[transition-state theory on r²SCAN+rVV10] a single W adatom on Ta(110) with Pb in a quarter of its top layer (remark: not checked against measurements; a lower route may have been missed; the adatom is metastable, as it's lower once it enters or rearranges the surface; the added element's arrangement is assumed): hopping rate per path in the easiest direction at 25 °C = 2.8e-14 s⁻¹, hopping rate per path in the easiest direction at 100 °C = 4.7e-09 s⁻¹, hopping rate per path in the easiest direction at 250 °C = 0.0042 s⁻¹, hopping rate per path in the easiest direction at 400 °C = 8.2 s⁻¹
[transition-state theory on RPBE with r²SCAN+rVV10's prefactor] osmium adatom on rhodium (100) (remark: the same calculation in r2SCAN+rVV10 missed its lab check on barriers): hopping rate per path in the easiest direction at 25 °C = 1.8e-10 s⁻¹, hopping rate per path in the easiest direction at 100 °C = 5e-06 s⁻¹, hopping rate per path in the easiest direction at 250 °C = 0.60 s⁻¹, hopping rate per path in the easiest direction at 400 °C = 390 s⁻¹
[transition-state theory on r²SCAN+rVV10] single cobalt adatom on the (100) surface of copper with quarter-monolayer nitrogen coverage (remark: not checked against measurements; the adatom is metastable, as it's lower once it enters or rearranges the surface; the added element's arrangement is assumed; the prefactor is assumed, and may be tenfold off): hopping rate per path in the easiest direction at 25 °C = 2.5e+08 s⁻¹, hopping rate per path in the easiest direction at 100 °C = 2.4e+09 s⁻¹, hopping rate per path in the easiest direction at 250 °C = 3.4e+10 s⁻¹, hopping rate per path in the easiest direction at 400 °C = 1.6e+11 s⁻¹
[transition-state theory on PBEsol with r²SCAN+rVV10's prefactor] fluorine adatom on silver (110) (remark: the same calculation in r2SCAN+rVV10 missed its lab check on barriers; only a scale, as the barrier is under 3 kT): hopping rate per path in the easiest direction at 100 °C = 2.7e+11 s⁻¹, hopping rate per path in the easiest direction at 250 °C = 6.3e+11 s⁻¹, hopping rate per path in the easiest direction at 400 °C = 1e+12 s⁻¹
[transition-state theory on RPBE with PBEsol's prefactor] individual Pt atom on the (110) surface of V (remark: the same calculation in r2SCAN+rVV10 missed its lab check on barriers; the slab's magnetism may be an artefact): hopping rate per path in the easiest direction at 25 °C = 64000 s⁻¹, hopping rate per path in the easiest direction at 100 °C = 1.9e+06 s⁻¹, hopping rate per path in the easiest direction at 250 °C = 9e+07 s⁻¹, hopping rate per path in the easiest direction at 400 °C = 7.6e+08 s⁻¹
[transition-state theory on r²SCAN+rVV10 with PBEsol's prefactor] germanium adatom on zirconium (0001) (remark: this method missed its lab check on barriers; the slab's magnetism may be an artefact; only a scale, as the barrier is under 3 kT): hopping rate per path in the easiest direction at 250 °C = 2.8e+11 s⁻¹, hopping rate per path in the easiest direction at 400 °C = 4.8e+11 s⁻¹
[transition-state theory on PBEsol with r²SCAN+rVV10's prefactor] a single Co adatom on Mo(110) with Ge in a quarter of its top layer (remark: not checked against measurements; the added element's arrangement is assumed): hopping rate per path in the easiest direction at 25 °C = 31 s⁻¹, hopping rate per path in the easiest direction at 100 °C = 4900 s⁻¹, hopping rate per path in the easiest direction at 250 °C = 1.6e+06 s⁻¹, hopping rate per path in the easiest direction at 400 °C = 3.9e+07 s⁻¹
[transition-state theory on r²SCAN+rVV10] isolated Au atom on a single MoTe₂ layer (remark: this method missed its lab check on barriers; only a scale, as the barrier is under 3 kT): hopping rate per path in the easiest direction at 400 °C = 1.1e+11 s⁻¹
[transition-state theory on HSE06//r²SCAN+rVV10 with r²SCAN+rVV10's prefactor] individual lead atom adsorbed on Si(111) whose outermost atoms are each terminated by one hydrogen atom (remark: the same calculation in r2SCAN+rVV10 missed its lab check on barriers; it has partly or wholly broken a bond of the surface; assumes that the spin changes freely along the path): hopping rate per path in the easiest direction at 25 °C = 4.3 s⁻¹, hopping rate per path in the easiest direction at 100 °C = 1100 s⁻¹, hopping rate per path in the easiest direction at 250 °C = 620000 s⁻¹, hopping rate per path in the easiest direction at 400 °C = 2.1e+07 s⁻¹
[transition-state theory on RPBE with r²SCAN+rVV10's prefactor] magnesium adatom on aluminum (111) (remark: the same calculation in r2SCAN+rVV10 missed its lab check on barriers; only a scale, as the barrier is under 3 kT): hopping rate per path in the easiest direction at 25 °C = 7e+11 s⁻¹, hopping rate per path in the easiest direction at 100 °C = 8.6e+11 s⁻¹, hopping rate per path in the easiest direction at 250 °C = 1.1e+12 s⁻¹, hopping rate per path in the easiest direction at 400 °C = 1.2e+12 s⁻¹
[transition-state theory on r²SCAN+rVV10 with PBEsol's prefactor] a single W adatom on Ru(0001) with Cr in a quarter of its top layer (remark: not checked against measurements; the added element's arrangement is assumed): hopping rate per path in the easiest direction at 25 °C = 7.2e-09 s⁻¹, hopping rate per path in the easiest direction at 100 °C = 9.7e-05 s⁻¹, hopping rate per path in the easiest direction at 250 °C = 4.9 s⁻¹, hopping rate per path in the easiest direction at 400 °C = 2000 s⁻¹
[transition-state theory on r²SCAN+rVV10 with PBEsol's prefactor] iron adatom on hafnium (0001) (remark: this method missed its lab check on barriers; the search for paths was incomplete; the adatom is metastable, as it's lower once it enters or rearranges the surface; functionals disagree on its spin; the slab's magnetism may be an artefact): hopping rate per path in the easiest direction at 25 °C = 3.1e+11 s⁻¹
[transition-state theory on r²SCAN+rVV10 with PBEsol's prefactor] a single Co adatom on one layer of pseudomorphic Ru on Pt(111) (remark: not checked against measurements; the slab's magnetism may be an artefact; the added element's arrangement is assumed): hopping rate per path in the easiest direction at 25 °C = 3.4e+10 s⁻¹, hopping rate per path in the easiest direction at 100 °C = 8.7e+10 s⁻¹
[transition-state theory on PBEsol] single Mo adatom on monolayer h-BN under 3% of biaxial tension (remark: the same calculation in r2SCAN+rVV10 missed its lab check on barriers; a barrier under about 0.01 eV isn't resolved; a closer site of lower spin may have been missed; the prefactor is assumed, and may be tenfold off; only a scale, as the barrier is under 3 kT): hopping rate per path in the easiest direction at 25 °C = 6.2e+12 s⁻¹, hopping rate per path in the easiest direction at 100 °C = 7.8e+12 s⁻¹, hopping rate per path in the easiest direction at 250 °C = 1.1e+13 s⁻¹, hopping rate per path in the easiest direction at 400 °C = 1.4e+13 s⁻¹
[transition-state theory on r²SCAN+rVV10] single Y adatom on θ-TaN(0001) carrying a complete NH layer on the next N sites (remark: this method missed its lab check on barriers; it has partly or wholly broken a bond of the surface; the program warned about an electronic state; the slab's magnetism may be an artefact; an idealized termination; the prefactor is assumed, and may be tenfold off): hopping rate per path in the easiest direction at 25 °C = 2e-15 s⁻¹, hopping rate per path in the easiest direction at 100 °C = 8.5e-10 s⁻¹, hopping rate per path in the easiest direction at 250 °C = 0.0024 s⁻¹, hopping rate per path in the easiest direction at 400 °C = 9.4 s⁻¹
[transition-state theory on RPBE with r²SCAN+rVV10's prefactor] individual V atom on the (100) surface of W (remark: the same calculation in r2SCAN+rVV10 missed its lab check on barriers): hopping rate per path in the easiest direction at 25 °C = 6.2e-10 s⁻¹, hopping rate per path in the easiest direction at 100 °C = 1.7e-05 s⁻¹, hopping rate per path in the easiest direction at 250 °C = 2.0 s⁻¹, hopping rate per path in the easiest direction at 400 °C = 1300 s⁻¹